DFT results

Task: estimate the r²SCAN result for YPt2ZnAl in I-4m2.
Answer: electrons per atom (filled shells, Al 3p) 2.4 and band centre from the Fermi level (filled shells, Al 3p) -3.98 eV

Task: estimate the r²SCAN result for monoclinic Ca2Fe2C3 in C2/m, monoclinic.
Answer: electrons per atom (filled shells, Fe 3d) 6.8, band centre from the Fermi level (filled shells, Fe 3d) -2.83 eV, electrons per atom (filled shells, C 2p) 3.5 and band centre from the Fermi level (filled shells, C 2p) -3.87 eV